{"formula": "bare C54-TiSi2(001) versus methylated amorphous SiO2 (a model of SiOCH), with 2.8 Si-CH3 and 1.4 OH per nm²", "case": "initial uptake of tricarbonyl(trimethylenemethane)ruthenium after the inhibitor bis(dimethylamino)dimethylsilane (100 Pa; a layer with a one-molecule gap in each cell wherever it stays, which leaves SiOCH with none), precursor at 10 Pa", "xc": "transition-state theory on optB88-vdW//r2SCAN+rVV10 (no better than guessing on published processes)", "remark": "r2SCAN+rVV10 missed its lab check on sticking probabilities; first steps on ideal surfaces, not a film's selectivity; one patch of a glass that a learned potential made; the slab has a lower form; the slab may have a lower form; this approach missed its lab check on selectivity; uptake on SiOCH may be too low; uptake on TiSi2(001) may be too high", "log10 of the uptake rate on TiSi2(001) over that on SiOCH (150 °C)": 8.2}